Simulation summary

HSE06 predicts that Ir<sub>2</sub>Co (100) in No. 12 (thickness t = 18.6 Å) has a calculated band gap of 0.00 eV.

LDA predicts that Hf<sub>2</sub>Ti<sub>2</sub>Mn<sub>3</sub>Ir in No. 47 has a calculated band gap of 0.00 eV.